compound	space group	functional	atomic volume [Å³/atom]
ZnCrS2	I212121	r2SCAN+rVV10	19.8